Computed values

We ran r2SCAN+U on the strontium cobalt niobium oxide Sr2CoNbO6 (space group No. 225) and found that its highest polar longitudinal optical phonon frequency is 779 cm-1.
We ran r²SCAN on Zn2TeO5 (space group C2/c) and found that its ΔE_f is -1.37 eV/atom.
When Ta2NiSe5 (space group Cmcm) is calculated with r2SCAN + spin-orbit coupling (remark: The undoped crystal's own electrons and holes change the coefficient by 10 μV/K or more up to 10²⁰ per cm³ at 300 K, up to 10²¹ at 600 K and up to 10²¹ at 900 K, and the second set's often at heavier doping and lower temperature too. Those values, of which some even have their sign reversed, hang on the overlap, and on giving electrons and holes the same relaxation time. r2SCAN can close a real gap. HSE06 gives these bands no gap), the 300 K conductivity-to-relaxation-time ratio (undoped) is 19 ×10¹⁸ per Ω m s, the 600 K conductivity-to-relaxation-time ratio (undoped) is 27 ×10¹⁸ per Ω m s and the 900 K conductivity-to-relaxation-time ratio (undoped) is 34 ×10¹⁸ per Ω m s.
We ran r2SCAN + spin-orbit coupling on Pd(AsF6)2 (space group P-1) (remark: The undoped crystal's own electrons and holes change the coefficient by 10 μV/K or more up to 10¹⁹ per cm³ at 600 K and up to 10²⁰ at 900 K, and the second set's often at heavier doping and lower temperature too. Those values, of which some even have their sign reversed, hang on the gap, and on giving electrons and holes the same relaxation time. r2SCAN usually makes a gap too narrow. HSE06 gives these bands a gap of 2.97 eV; The holes are so heavy that they may hop rather than move in bands, which the calculation assumes) and found that its S (undoped, τ ∝ 1/DOS, 600 K) is -861 μV/K and its S (undoped, τ ∝ 1/DOS, 900 K) is -599 μV/K.